a mean-field microkinetic model on RPBE//rev-vdW-DF2 (worse than guessing on published processes) gives thermal ALD of Ru on Ru(0001) from Ru(EtCp)(dmpd), then CH3CH2I, then H2 (doses: 10 Pa for 2 s then 100 Pa for 10 s then 100 Pa for 10 s, with 5 s purges, dmpd: 2,4-dimethylpentadienyl) (remark: this model missed its lab check; the model has no sink for the precursor's carbon, so any that stays limits growth; no growth of Ru, with solid C favoured; that may be false, as this functional puts deposition too far uphill) a net number of Ru atoms deposited per unit area per cycle at 100 °C of 0.00 atoms/nm², a net number of Ru atoms deposited per unit area per cycle at 200 °C of 0.00 atoms/nm², a net number of Ru atoms deposited per unit area per cycle at 300 °C of 0.00 atoms/nm² and a net number of Ru atoms deposited per unit area per cycle at 400 °C of 0.00 atoms/nm².